Simulation summary

compound & space group & case & method & remark & result \\
\hline
Ti4CdB6 & P-6m2 & (0001) surface & DFT (r2SCAN) & - & surface energy 1.62 J/m2 \\
FeMoSr & P4/nmm, tetragonal & - & DFT (r2SCAN) & - & formation energy 0.46 eV/atom \\
NdTa$_{2}$Zr$_{3}$ & P4/nmm, tetragonal & - & PET-OMat, harmonic, on a structure that the potential relaxed and DFT didn't & - & lowest optical phonon at Γ (negative if imaginary) by a learned potential 4 cm⁻¹; highest phonon at Γ without the LO shift by a learned potential 187 cm⁻¹; lowest phonon among the waves that double the cell (negative if imaginary) by a learned potential 2 cm⁻¹; most imaginary phonon (negative, or 0 if there is none) by a learned potential 0 cm⁻¹; top of the phonon spectrum by a learned potential 187 cm⁻¹; mean phonon frequency by a learned potential 98 cm⁻¹ \\
Mn6Fe2W3O18 & P1 & - & r²SCAN+U & - & volume 11.5 Å³/atom \\
LaMnO$_{4}$Rh & P$\bar{1}$, triclinic & - & r²SCAN+U & the magnetic order is undecided & largest atomic moment 4.27 μB; magnetisation 0.53 T; size of the spin polarisation at Fermi level 83 %; lead of parallel spins over the best other order 0.0 meV per magnetic atom \\
CaCu5-type GdFe5 & P6/mmm & - & r²SCAN+DMFT at 600 K with a fixed double counting, paramagnetic & - & paramagnet's gap by DMFT 0.0 eV; largest instantaneous local moment along one axis by DMFT 2.25 μB; paramagnet's largest lasting local moment along one axis by DMFT 1.60 μB \\
AlNS$_{2}$Ti & Cm, monoclinic & - & r²SCAN+rVV10 & - & density 3.26 g/cm³; energy above competing phases 66 meV/atom; cohesive energy 5.44 eV/atom; states at Fermi level 0.06 per eV per atom \\
Ga$_{2}$O$_{6}$Ru & Pbcn, orthorhombic & - & DFT (r2SCAN) & - & volume 10.0 Å³/atom \\